Calculated properties

Compound	Symmetry	System	Functional	Remark	Result
cubic Sc2O3	Ia-3	Si on Sc's site next to a vacancy of O	DFT-HSE06	shallow levels aren't counted	most positive stable charge state 3 e; most negative thermodynamically stable charge state -3 e
Ca3AlN3	#14	Al vacancy, at the defect's most favorable μ limit	r2SCAN with HSE06 band edges	further charges may be stable	E_f(q = -3, EF = E_VBM) 9.28 eV
LiInNb3Cl9	P-1	(001) surface, ending in In over Cl	DFT-r2SCAN	-	out-of-plane displacement of outer indium atoms (positive away from the slab centre) -0.49 Å
chalcopyrite ZnSnN2	-	substitutional O on the N site	DFT-HSE06	-	trap level Et − Ev (+1/0) 1.17 eV; trap depth Ec − Et (+1/0) 0.00 eV